Simulation summary

| Formula | Symmetry | System | Method | Result |
|---|---|---|---|---|
| ScRhNi2B | P4/mmm | neutral B-site vacancy, 30-atom cell | DFT (PBEsol) | density of states within about 0.4 eV of the Fermi level 0.505 states/eV per atom |
| Mn2CoPtNi8 | P2/m | - | DFT (LDA) | density of states within about 0.4 eV of the Fermi level 1.482 states/eV per atom; spin polarisation near the Fermi level -12.71 %; largest spin moment on one atom 3.075 μB |
| Ta5C2N3 | P-6m2 | neutral N-site vacancy (site 2 of 2), 40-atom cell | DFT (PBEsol) | density of states within about 0.4 eV of the Fermi level 0.401 states/eV per atom |
| Ti4Ga2CN | P-3m1 | - | DFT (PBEsol) | density of states within about 0.4 eV of the Fermi level 0.396 states/eV per atom |
| Zr2Ir6B | P4/mmm | W substituting for Zr, 1 in 8 | hybrid DFT (HSE06) | density of states within about 0.4 eV of the Fermi level 0.305 states/eV per atom |
| Ru2CoCu4Al | R3m | Pd substituting for Ru (next to 3 Al, 1 Co, 7 Cu and 3 Ru), 1 in 8 | AM05 | density of states within about 0.4 eV of the Fermi level 0.758 states/eV per atom; spin polarisation near the Fermi level -18.49 %; net spin moment of the cell 9.363 μB; largest spin moment on one atom 1.656 μB |
| TiAl2 | I41/amd | Sb substituting for Ti, 1 in 8 | optB88-vdW | density of states within about 0.4 eV of the Fermi level 0.523 states/eV per atom |
| LaNi4Si2 | I4/mcm | - | DFT (r2SCAN) | density of states within about 0.4 eV of the Fermi level 0.617 states/eV per atom |